formula & space group & system & method & remark & ω$_{max}$(Γ) [1/cm] \\
\hline
ZrHf$_2$SSe$_5$ & P3m1 & -0.5% uniaxial strain along [0001] & rVV10 & without LO-TO splitting & 287 \\
GaBP2 & P-4m2 & on the lattice of AlBP2 & PBE & without LO-TO splitting & 660 \\